Task: estimate the PBEsol result for Ru (4 GPa).
Answer: unit-cell edge length a 2.679 Å, unit-cell parameter c 4.236 Å, volumetric mass density 12.75 g/cm^3, nearest-neighbor distance averaged over all atoms 2.623 Å, shortest center-to-vertex distance in the Ru coordination polyhedron 2.623 Å and longest Ru–neighbour distance in the first coordination sphere 2.679 Å
Experimentally, Ru (hcp, P63/mmc) at ambient pressure has a = 2.7, c = 4.27 Å (293 K) and a density of 12.41 g/cm³ (298 K, uncertain).

Q: What does rev-vdW-DF2 give for PtMoTe₄ (P6̄m2, No. 187) ((0001)-plane biaxial strain: -2%)?
A: The unit-cell edge length a is 3.575 Å, the unit-cell parameter c is 13.62 Å, the volumetric mass density is 8.829 g/cm^3, the nearest-neighbor distance averaged over all atoms is 2.732 Å, the shortest center-to-vertex distance in the Pt coordination polyhedron is 2.725 Å and the longest Pt–neighbour distance in the first coordination sphere is 2.725 Å.

Task: estimate the r²SCAN result for PdAuPb4 (I422) (-2.4% biaxial strain in the (001) plane).
Answer: unit-cell edge length a 6.967 Å, unit-cell parameter c 6.092 Å, volumetric mass density 12.71 g/cm^3, nearest-neighbor distance averaged over all atoms 3.020 Å, shortest center-to-vertex distance in the Pd coordination polyhedron 3.020 Å and longest Pd–neighbour distance in the first coordination sphere 3.046 Å

Q: What does PBEsol give for TaNbO₅ (Pm, No. 6) ((001)-plane biaxial strain: +2.4%)?
A: The unit-cell edge length a is 3.931 Å, the length of lattice vector b is 3.945 Å, the unit-cell parameter c is 6.708 Å, the volumetric mass density is 5.907 g/cm^3, the nearest-neighbor distance averaged over all atoms is 1.949 Å and the shortest center-to-vertex distance in the Ta coordination polyhedron is 1.925 Å.